wurtzite gallium(III) nitride, complex of substitutional manganese on the gallium site and substitutional arsenic on the nitrogen site (MnGa–AsN), +2 charge state, spin-1, near-C_3v symmetry / HSE / total spin-up minus spin-down population of the As atoms: -0.15 electrons / total spin-up minus spin-down population of the Ga atoms: 0.07 electrons / total spin-up minus spin-down population of the Mn atoms: 2.46 electrons / total spin-up minus spin-down population of the N atoms: -0.38 electrons